a-HfO₂ slab with 6.7 surface OH per nm², reaction [C4H9S]* + GaMe3 → Me* + [C4H9S]GaMe2 (GaMe3 = trimethylgallium) at a full inhibitor layer of butanethiol (bound by BuSH + OH* → C4H9S* + H2O; 3.3 per nm²), 1.19 nm² cell, gas at 10 Pa | transition-state theory on ωB97M-V//r2SCAN+rVV10 (remark: not checked against measurements; from a constrained structure, not a true saddle; one patch of a glass that a learned potential made; the products lie above the transition state; with estimated vibrations) | base-10 logarithm of the per-site net rate in s⁻¹ at 150 °C, assuming no competing reactions -4.7 | base-10 logarithm of the per-site net rate in s⁻¹ at 250 °C, assuming no competing reactions -4.3 | base-10 logarithm of the per-site net rate in s⁻¹ at 350 °C, assuming no competing reactions -4.0